- IrRuSrSi₂ in I4̄m2, Pt substitutional on Ru (Pt_Ru), 1 in 5: DFT-HSE06 average DOS within approximately ±0.4 eV of the Fermi level 0.256 states/eV per atom
- Ta2Sn3Se10 in P-3m1, neutral Li interstitial, 45-atom cell: MS-B86bl average DOS within approximately ±0.4 eV of the Fermi level 0.336 states/eV per atom
- BaZrO3 in R-3c, Sb substituting for Zr, 1 in 6: DFT-PBEsol total magnetic moment per cell 1 Bohr magnetons, largest on-site spin moment 0.214 Bohr magnetons
- B₅As₃Sb₂(100) slab in C2, 7.8 Å film: r²SCAN+D3(BJ) electron affinity χ 4.9 eV
- Hf₃S₂SeTe₃ in P31m, isolated sheet, 3 layers: r²SCAN+D3(BJ) energy of cleavage 0.3 J/m2
- Sc5Co4Cu in P4/mmm, (110) surface, 4.3 Å film: DFT-r2SCAN avg. NN distance r_NN 2.425 Å, film thickness t from the outermost nuclear positions 2.494 Å, separation of the closest pair of atoms 2.401 Å
- NbSrO₃ in Pnma: MACE-MPA-0 (machine-learned potential) formation energy per atom -2.9 eV per atom
- LuYS₃ in Cmcm: DFT-r2SCAN directional harmonic mean hole mass ⟨1/m_h*⟩⁻¹ 0.626 m_0, median energy of optical transitions 5.771 eV
- Co₅FeMn in P2/m: MEAM (force field) isotropic shear modulus μ (Hill approximation) 73.18 GPa, Young's modulus (Voigt–Reuss–Hill average) 194.1 GPa, Γ-point frequency of the computational cell's topmost phonon branch 267.3 cm-1, excess enthalpy over a mechanical mixture of R3̄m Mn₂Co₅ and R3̄m Fe₂Co₅ -6.184 meV/atom, polycrystalline Poisson's ratio ν (Hill average) 0.326, aggregate compressional wave velocity V_P 5.774 km s⁻¹
- Sn₃ZnMgPb₃S₈ in Cm: DFT-PBEsol (remark: doubtful: the cell and its end members may not have kept one structure) excess enthalpy over a mechanical mixture of Cm Pb₃Mg₂Sn₃S₈ and Cm Pb₃Zn₂Sn₃S₈ 17.12 meV/atom
- ordered AlAs₀.₆Sb₀.₄ in Imm2: DFT-r2SCAN formation energy per atom -0.5 eV per atom
- Ga₆Fe₆Mn in Immm, neutral Fe vacancy (V_Fe) (site 2 of 2), 26-atom cell: DFT-PBEsol average DOS within approximately ±0.4 eV of the Fermi level 0.593 states/eV per atom, spin polarisation in the vicinity of the Fermi level -25.88 %, total magnetic moment per cell 26.79 Bohr magnetons, largest on-site spin moment 3.578 Bohr magnetons
- In₂GeTe in I4̄2d: HISS average electron effective mass 0.04 m_0
- Bi₂Au₃Na₂Rb in R3̄m: DFT-HSE06 volume 29 Å³/atom
- CuLa₂Si₂ in C2/m, Sn substitutional on Si (Sn_Si) (3-fold site), 1 in 12: AM05 (remark: doubtful: it includes the strain energy of another functional's geometry) substitution energy 0.5 eV
- La₂MgCa(110) slab in P4/mmm, 14.1 Å film: DFT (LDA) work function 3.1 eV
- Sn₂Ge₃C(100) slab in Imm2, 7.8 Å film: DFT-PBEsol specific surface energy 0.6 J/m2
- Hf2NiCu3Al2 in P3m1, (11-20) surface, 10.4 Å film: r²SCAN+rVV10 (remark: doubtful: it includes the strain energy of another functional's geometry) specific surface energy 2.4 J/m2
- AlNi₂O₄ in I4₁/amd, Si substitutional on Al (Si_Al), 1 in 4: DFT-PBEsol substitution energy -0.1 eV
- In₃MgLaSr₃ in R3m: PET-MAD-S 1.6 (machine-learned potential) formation energy per atom -0.5 eV per atom
- Cu₅Rh in R32: DFT-r2SCAN lattice parameter a 4.434 Å, lattice parameter c 12.65 Å, density ρ 9.731 g/cm³, avg. NN distance r_NN 2.552 Å, separation of the closest pair of atoms 2.544 Å
- In8P5As3 in P3m1, neutral In vacancy (site 3 of 8), 48-atom cell: HISS (remark: doubtful) total magnetic moment per cell 0.500 Bohr magnetons, largest on-site spin moment 0.547 Bohr magnetons
- MnK₄Br₆ in R3̄c, neutral Mn vacancy (V_Mn), 44-atom cell: DFT-HSE06 average displacement of first-nearest-neighbor atoms away from the defect site 0.480 Å, maximum host-atom displacement 1.088 Å
- molybdenum mononitride in Cmcm: DFT-r2SCAN lattice parameter a 2.848 Å, b-axis lattice constant 4.927 Å, lattice parameter c 11.39 Å, density ρ 9.140 g/cm³, avg. NN distance r_NN 2.155 Å, mean nearest-neighbour (NN) distance of molybdenum for a coordination number of 6 2.175 Å [experiment: MoN (phase not stated): density = 9180 kg/m³]
- Mg2SiO4 in Fd-3m, In substituting for Mg, 1 in 16: DFT-HSE06 calculated largest gap near E_F 4.483 eV, calculated gap between the highest occupied and lowest unoccupied levels 0.694 eV, total magnetic moment per cell 1 Bohr magnetons, largest on-site spin moment 0.231 Bohr magnetons [experiment: undoped Mg2SiO4 (forsterite, Pnma): band gap = 8.7 eV (300 K, normal-incidence specular reflectance)]
- ordered Hf₀.₅Ti₁.₅CN in Pmmm: vdW-DF-cx average DOS within approximately ±0.4 eV of the Fermi level 0.301 states/eV per atom
- NaFeP in P4/nmm: optPBE-vdW calculated VBM–CBM gap 0.0 eV
- InTi₃S₆(112̄0) slab in R3̄, 11.6 Å film: DFT-r2SCAN specific surface energy 0.4 J/m2
- MgBa₂AsSb(100) slab in Cmc2₁, 4.7 Å film: DFT-HSE06 electron affinity χ 1.4 eV
- Na2TaVSe4 in P-6m2, (11-20) surface, 8.6 Å film: DFT-HSE06 (remark: doubtful: the cells may be in different spin or electronic states, so their differences needn't come from the stated change) calculated VBM–CBM gap 0.3 eV
- InNb₂Ti₂, (010)-oriented slab, about 11 Å thick (on the ordered crystal's own axes), with Al for the outermost In: DFT-PBEsol average DOS within approximately ±0.2 eV of the Fermi level 1.256 states/eV per atom, spin polarisation in the vicinity of the Fermi level 3.22 %, largest on-site spin moment 0.117 Bohr magnetons
- ZrI2, S substituting for I (site 1 of 2) in a sheet, 1 in 24: DFT-HSE06 (remark: doubtful) ionization energy 4.3 eV